{"formula": "TiRu2Ge", "case": "film, in (110) orientation,, ~8 Å thick", "xc": "optB86b-vdW", "electronic density of states near the Fermi level (within about 0.2 eV) [states/eV per atom]": 0.555}
{"formula": "CaV2O5", "sg": "Pmmn", "xc": "SOGGA11", "highest spin magnetic moment among all atomic sites [Bohr magnetons]": 0.901}
{"formula": "InGa3Se4", "sg": "Cm", "case": "free-standing 2D crystal, 2-layer", "xc": "HSE06+D3", "remark": "doubtful", "conduction band minimum below the vacuum level [eV]": 3.91}
{"formula": "MoPt2", "sg": "Immm", "case": "(110) slab, film 6.8 angstroms in thickness", "xc": "PBEsol", "theoretical band gap E_g [eV]": 0.00}
{"formula": "Cd5Zn2Te7", "sg": "R3m", "case": "Te_Cd× center (site 1 of 5), supercell size: 42 atoms", "xc": "HSE06", "theoretical max. energy gap near E_F [eV]": 1.296, "theoretical electronic gap between occupied and empty levels [eV]": 1.296}
{"formula": "BaAgI3", "sg": "C2/m", "case": "(001) surface, 15.2 Å film", "xc": "r2SCAN", "valence band maximum below the vacuum level [eV]": 5.52}
{"formula": "Hf4SnC2Bi", "sg": "P-6m2", "case": "Bi_Sn× center, 32-atom supercell, referenced to the pure elements", "xc": "MS-B86bl", "remark": "doubtful: it includes the strain energy of another functional's geometry", "formation energy [eV]": 0.66}
{"formula": "Fe3Ir", "sg": "Fm-3m", "xc": "PBEsol+DMFT", "largest paramagnetic-state d-shell local moment at long times [Bohr magnetons]": 2.436, "largest instantaneous d-shell magnetic moment [Bohr magnetons]": 2.708}
{"formula": "irarsite (IrAsS)", "sg": "P213", "xc": "PBEsol", "V/N [Å³ per atom]": 16.1}
{"formula": "Zr5Pb3As", "sg": "P6_3/mcm", "xc": "AM05", "electronic density of states near the Fermi level (within about 0.4 eV) [states/eV per atom]": 0.530}
{"formula": "TiRhZn", "sg": "P-3m1", "case": "(11-20) slab, film 4.3 angstroms in thickness", "xc": "PBEsol", "theoretical band gap E_g [eV]": 0.00}
{"formula": "Fe2PtCo4Ni2", "sg": "C2/m", "xc": "PBEsol+DMFT", "largest paramagnetic-state d-shell local moment at long times [Bohr magnetons]": 2.137, "largest instantaneous d-shell magnetic moment [Bohr magnetons]": 2.543}